DFT results

| Formula | System | Method | Remark | Result |
|---|---|---|---|---|
| monoclinic ZrO₂(1̄11) with a bridging hydroxyl coverage of 4.5 OH/nm² | reaction O-Zr(NMe2)3* + H2O → O-Zr(NMe2)2(OH)* + HNMe2 (co-reactant's ligand exchange; following O-H* + Zr(NMe2)4 → O-Zr(NMe2)3* + HNMe2; the grafted Zr is bonded to two O of the surface), 1.33 nm² cell | transition-state theory on ωB97M-V//r2SCAN+rVV10 | r2SCAN+rVV10 missed its lab check on barriers; a higher saddle may lie on the way; the barrier may be largely the molecule's release from another site | log10 of the reaction rate per free site in s⁻¹ from the gas at 1 Torr and 300 °C 0.8; log10 of the reaction rate per free site in s⁻¹ from the gas at 1 Torr and 400 °C 0.9; base-10 logarithm of the rate constant (s⁻¹) at 100 °C, with the adsorbed state as the initial state -4.4; base-10 logarithm of the rate constant (s⁻¹) at 200 °C, with the adsorbed state as the initial state -0.8; base-10 logarithm of the rate constant (s⁻¹) at 300 °C, with the adsorbed state as the initial state 1.5; base-10 logarithm of the rate constant (s⁻¹) at 400 °C, with the adsorbed state as the initial state 3.1 |
| α-quartz SiO₂(0001) with 9.7 geminal OH groups per nm² | etch step (*O)2Si(OH)2 + HBr(g) → (*O)2SiBr(OH) + H2O(g) (HBr replacing OH), 1.44 nm² cell | transition-state theory on rev-vdW-DF2//r2SCAN+rVV10 | r2SCAN+rVV10 missed its lab check on barriers | log10 of the reaction rate per free site (s⁻¹) from the gas at 1 Torr and 25 °C -13.7; log10 of the reaction rate per free site (s⁻¹) from the gas at 1 Torr and 250 °C -6.9; log10 of the reaction rate per free site (s⁻¹) from the gas at 1 Torr and 600 °C -3.2; base-10 logarithm of the forward rate constant in s⁻¹ at 25 °C, with the adsorbed state as the initial state -7.0; base-10 logarithm of the forward rate constant in s⁻¹ at 250 °C, with the adsorbed state as the initial state 0.9 |
| clean Si(001)-(2×1) with one Sn substituted at the closest like top-layer site that is not bonded to the reaction site | reaction GeH4(g) → GeH3* + H* (dissociative adsorption) at the two atoms of one dimer (bare Si and bare Si), 2.36 nm² cell | transition-state theory on rev-vdW-DF2//r2SCAN+rVV10 | r2SCAN+rVV10 missed its lab check on barriers | log10 of the reaction rate per free site in s⁻¹ from the gas at 1 Torr and 400 °C 2.4; log10 of the reaction rate per free site in s⁻¹ from the gas at 1 Torr and 600 °C 2.5; log10 of the reaction rate per free site in s⁻¹ from the gas at 1 Torr and 800 °C 2.7; log10 of the reaction rate per free site in s⁻¹ from the gas at 1 Torr and 1000 °C 2.8; base-10 logarithm of the rate constant (s⁻¹) at 400 °C, with the adsorbed state as the initial state 9.5; base-10 logarithm of the rate constant (s⁻¹) at 600 °C, with the adsorbed state as the initial state 10.1 |
| Ge(111) surface with Cl termination | reaction SiCl2(g) + Cl* → SiCl3* (insertion in a surface bond) at a surface Ge atom, 1.25 nm² cell | transition-state theory on HSE06-D3(BJ)//r2SCAN+rVV10 with a ωB97M-V cluster correction | not checked against measurements | log10 of the reaction rate per free site in s⁻¹ from the gas at 1 Torr and 300 °C -2.3; log10 of the reaction rate per free site in s⁻¹ from the gas at 1 Torr and 400 °C -1.8; log10 of the reaction rate per free site in s⁻¹ from the gas at 1 Torr and 500 °C -1.4; base-10 logarithm of the rate constant (s⁻¹) at 300 °C, with the adsorbed state as the initial state 5.8; base-10 logarithm of the rate constant (s⁻¹) at 400 °C, with the adsorbed state as the initial state 6.6; base-10 logarithm of the rate constant (s⁻¹) at 500 °C, with the adsorbed state as the initial state 7.2 |